Q: What does r²SCAN + Landauer transport give for W at the Σ5 (310)[001] symmetric tilt grain boundary in fcc Cu (substituting for Cu, 2.47 solute atoms per nm²) (remark: this method missed its lab check on pure metals' clean boundaries; may not be converged)?
A: The impurity-induced excess boundary resistance (resistance × area) is 0.489 fΩ m², the area-normalized resistance is 0.641 fΩ m², the mean electron reflection probability is 42.3 % and the conductance per area from the Landauer formula is 0.6604 ×10¹⁵ S/m².

Q: What does LAK + Landauer transport give for C substitutionals on Si sites at the (101) TB in C54 TiSi₂ (1.24 at./nm² of solute, a < b < c) (remark: the same calculation in r2SCAN missed its lab check on pure metals' clean boundaries; may not be converged)?
A: The impurity-induced excess boundary resistance (resistance × area) is 0.034 fΩ m², the area-normalized resistance is 0.998 fΩ m², the mean electron reflection probability is 39.2 % and the conductance per area from the Landauer formula is 0.3931 ×10¹⁵ S/m².

Q: What does LDA + Landauer transport give for nickel replacing aluminum at a Σ5 (310)[001] symmetrical tilt boundary in CsCl-structured RuAl (number of solute atoms per unit GB area = 3.55 nm⁻²) (remark: the same calculation in r2SCAN missed its lab check on pure metals' clean boundaries; what a magnetic solute adds depends strongly on the functional; the functionals differ on the solute's moment; may not be converged; its magnetic state is unsure)?
A: The impurity-induced excess boundary resistance (resistance × area) is 0.080 fΩ m², the area-normalized resistance is 2.30 fΩ m², the mean electron reflection probability is 75.2 % and the conductance per area from the Landauer formula is 0.3264 ×10¹⁵ S/m².

Task: estimate the PBEsol + Landauer transport result for interstitial O at an asymmetric Σ33 GB in bcc Mo, 33.6° (-2 -13 5)/(-3 -3 2) (rank 8 among 90 sites, lowest MLIP energy first, solute density 0.72 nm⁻²) (remark: the same calculation in r2SCAN missed its lab check on pure metals' clean boundaries).
Answer: impurity-induced excess boundary resistance (resistance × area) 0.046 fΩ m², area-normalized resistance 0.859 fΩ m², average probability that an electron coming from the (-2 -13 5) grain is reflected 52.3 %, average probability that an electron coming from the (-3 -3 2) grain is reflected 51.5 % and conductance per area from the Landauer formula 0.6039 ×10¹⁵ S/m²

Task: estimate the LAK + Landauer transport result for substitutional Co on Sc sites at the Σ5 (210)[001] STGB in L1₂ Al₃Sc (number of solute atoms per unit GB area = 2.68 nm⁻²) (remark: the same calculation in r2SCAN missed its lab check on pure metals' clean boundaries; may not be converged).
Answer: impurity-induced excess boundary resistance (resistance × area) 1.1 fΩ m², area-normalized resistance 2.66 fΩ m², mean electron reflection probability 60.4 % and conductance per area from the Landauer formula 0.2272 ×10¹⁵ S/m²

Q: What does LAK + Landauer transport give for Mo solutes at the symmetric Σ7 (21-30)[0001] tilt boundary in hcp Ru (substitutional at Ru site, 3.28 solute atoms/nm²) (remark: the same calculation in r2SCAN missed its lab check on pure metals' clean boundaries; may not be converged)?
A: The impurity-induced excess boundary resistance (resistance × area) is 0.114 fΩ m², the area-normalized resistance is 0.692 fΩ m², the mean electron reflection probability is 50.4 % and the conductance per area from the Landauer formula is 0.7275 ×10¹⁵ S/m².

Task: estimate the r²SCAN + Landauer transport result for Co solutes at the symmetric Σ11 (113)[1-10] tilt boundary in fcc Ir (substitutional at Ir site, 2.72 solute atoms/nm²) (remark: this method missed its lab check on pure metals' clean boundaries; the functionals differ widely on the added resistance; what a magnetic solute adds depends strongly on the functional; may not be converged).
Answer: impurity-induced excess boundary resistance (resistance × area) 0.098 fΩ m², area-normalized resistance 0.382 fΩ m², mean electron reflection probability 43.8 % and conductance per area from the Landauer formula 1.145 ×10¹⁵ S/m²

Task: estimate the LAK + Landauer transport result for the fcc Rh Σ5(001) twist GB with Ta solute (substitutional at Rh site, 1.38 solute atoms/nm²) (remark: the same calculation in r2SCAN missed its lab check on pure metals' clean boundaries; may not be converged).
Answer: impurity-induced excess boundary resistance (resistance × area) 0.044 fΩ m², area-normalized resistance 0.419 fΩ m², mean electron reflection probability 50.1 % and conductance per area from the Landauer formula 1.197 ×10¹⁵ S/m²

Task: estimate the PBEsol + Landauer transport result for Cl substituting for Al at the Σ3 (112)[1-10] symmetric tilt grain boundary in CsCl-type NiAl (number of solute atoms per unit GB area = 4.98 nm⁻²) (remark: the same calculation in r2SCAN missed its lab check on pure metals' clean boundaries; the solute changed the boundary's structure; may not be converged).
Answer: impurity-induced excess boundary resistance (resistance × area) 0.854 fΩ m², area-normalized resistance 1.13 fΩ m², mean electron reflection probability 54.4 % and conductance per area from the Landauer formula 0.4792 ×10¹⁵ S/m²

Q: What does LDA + Landauer transport give for Σ11 (113)[1-10] symmetric tilt grain boundary of CaF2-structured CoSi₂ with substitutional Mn on Co sites (number of solute atoms per unit GB area = 2.13 nm⁻²) (remark: the same calculation in r2SCAN missed its lab check on pure metals' clean boundaries; the functionals differ widely on the added resistance; what a magnetic solute adds depends strongly on the functional; the functionals differ on the solute's moment; may not be converged)?
A: The impurity-induced excess boundary resistance (resistance × area) is 0.090 fΩ m², the area-normalized resistance is 1.94 fΩ m², the mean electron reflection probability is 61.2 % and the conductance per area from the Landauer formula is 0.3151 ×10¹⁵ S/m².

Q: What does PBEsol + Landauer transport give for Ti substituting for Cu at the (211) twin boundary in θ-CuAl2 (number of solute atoms per unit GB area = 2.71 nm⁻²) (remark: the same calculation in r2SCAN missed its lab check on pure metals' clean boundaries; may include another fault beside the boundary; a lower, rearranged form isn't counted; the solute changed the boundary's structure; may not be converged)?
A: The impurity-induced excess boundary resistance (resistance × area) is 0.244 fΩ m², the area-normalized resistance is 1.11 fΩ m², the mean electron reflection probability is 52.3 % and the conductance per area from the Landauer formula is 0.4708 ×10¹⁵ S/m².